* the reactant complex of the gas-phase protolysis AlH(CH3)2 + CH3OH → AlH(CH3O)(CH3) + CH4, singlet: PBE0-D3(BJ)//ωB97X-D3(BJ) (remark: not checked against measurements) enthalpy at 298 K relative to the separated reactants -80.7 kJ/mol
* cubic Dy2O3, interstitial Cu atom, with the pure elements as reservoirs: r²SCAN with HSE06 band edges (remark: a lower state may be missing; the guest's 4f shell is frozen; not checked against measurements) formation energy with Fermi level in mid gap 2.18 eV, most stable charge with Fermi level in mid gap 1 e